| crystal | space group | case | theory | remark | surface energy σ [J/m^2] |
|---|---|---|---|---|---|
| (111) L12 PtNi3 surface | - | 6.2 Å thick film | DFT-HSE06 | doubtful: it includes the strain energy of another functional's geometry | 1.0 |
| V5MoFe4 | P4/mmm | (110) surface, 8.2 Å film | MACE-MPA-0 (machine-learned potential) | - | 2.4 |
| In3Ga2Te5 | I4/mmm | (100) surface, 8.6 Å film | DFT-r2SCAN | - | 0.3 |
| (11-20) rhombohedral BaVF6 surface | R-3 | 3.7 Å thick film | DFT-r2SCAN | - | 0.3 |